## ScZrV2Bi2 (I4mm)
PBEsol+DMFT results
largest lasting moment of a d shell in the paramagnet: 0.634 μB
largest instantaneous moment of a d shell: 2.014 μB
mass enhancement of the quasiparticles: 1.475

## lead titanium niobium oxide Pb2TiNbO6 (P4/mmm), ε_biax = +1% in the (001) plane
PBEsol+DMFT results
largest lasting moment of a d shell in the paramagnet: 0.171 μB
largest instantaneous moment of a d shell: 1.458 μB
mass enhancement of the quasiparticles: 1.235

## intermetallic Ta2AgPdAl2 (C2/m)
PBEsol+DMFT results
largest lasting moment of a d shell in the paramagnet: 0.029 μB
largest instantaneous moment of a d shell: 0.768 μB
mass enhancement of the quasiparticles: 1.007

## C40 VSi2 (P6222)
PBEsol+DMFT results
largest lasting moment of a d shell in the paramagnet: 0.207 μB
largest instantaneous moment of a d shell: 1.832 μB
mass enhancement of the quasiparticles: 1.220

## Zr3VC2N2 (P-6m2)
PBEsol+DMFT results
largest lasting moment of a d shell in the paramagnet: 0.086 μB
largest instantaneous moment of a d shell: 1.732 μB
mass enhancement of the quasiparticles: 1.053

## Cu3Au-type Ni3In, uniaxial strain ε = -1% along [110]
PBEsol+DMFT results
largest lasting moment of a d shell in the paramagnet: 0.203 μB
largest instantaneous moment of a d shell: 1.001 μB
mass enhancement of the quasiparticles: 1.891

## zirconium niobium rhenium sulfide ZrNb2ReS8 (P3m1), ε_biax = +1.6% in the (0001) plane
PBEsol+DMFT results
largest lasting moment of a d shell in the paramagnet: 0.307 μB
largest instantaneous moment of a d shell: 1.702 μB
mass enhancement of the quasiparticles: 1.174

## Sn2NbS3Se3 (P3m1), under an applied pressure of 2 GPa
PBEsol+DMFT results
largest lasting moment of a d shell in the paramagnet: 0.247 μB
largest instantaneous moment of a d shell: 1.703 μB
mass enhancement of the quasiparticles: 1.187

## strontium indium iron fluoride SrInFeF6 (P3m1)
PBEsol+DMFT results
largest lasting moment of a d shell in the paramagnet: 4.831 μB
largest instantaneous moment of a d shell: 4.847 μB

## RuGe (R-3m)
PBEsol+DMFT results
largest lasting moment of a d shell in the paramagnet: 0.257 μB
largest instantaneous moment of a d shell: 1.544 μB
mass enhancement of the quasiparticles: 1.265

## 1T-NbTe2 (P-3m1)
PBEsol+DMFT results
largest lasting moment of a d shell in the paramagnet: 0.197 μB
largest instantaneous moment of a d shell: 1.772 μB
mass enhancement of the quasiparticles: 1.144

## Ta5Ni (C2/m)
PBEsol+DMFT results
largest lasting moment of a d shell in the paramagnet: 0.105 μB
largest instantaneous moment of a d shell: 1.079 μB
mass enhancement of the quasiparticles: 1.069

## intermetallic MoCuFeAl (P4mm)
PBEsol+DMFT results
largest lasting moment of a d shell in the paramagnet: 0.246 μB
largest instantaneous moment of a d shell: 1.776 μB
mass enhancement of the quasiparticles: 1.247

## Z-phase TaCrN (P4/nmm), ε_biax = -1.5% in the (001) plane
PBEsol+DMFT results
largest lasting moment of a d shell in the paramagnet: 0.099 μB
largest instantaneous moment of a d shell: 1.857 μB
mass enhancement of the quasiparticles: 1.186

## AgMnInTe3 (P1)
PBEsol+DMFT results
largest lasting moment of a d shell in the paramagnet: 4.798 μB
largest instantaneous moment of a d shell: 4.820 μB

## ruthenium boride Ru2B3 (P63/mmc)
PBEsol+DMFT results
largest lasting moment of a d shell in the paramagnet: 0.065 μB
largest instantaneous moment of a d shell: 1.511 μB
mass enhancement of the quasiparticles: 1.115